Calculations on Ru(cyclo[CCHCHCHCH]) adsorbed on Ru(0001) precovered with 3.9 CN per nm² (1.02 nm² cell) with RPBE//rev-vdW-DF2 (remark: the same calculation in rev-vdW-DF2 missed its lab check on clean surfaces; it binds differently on the clean surface) yield an adsorption energy penalty vs. the clean surface (positive = weaker binding) of -0.28 eV.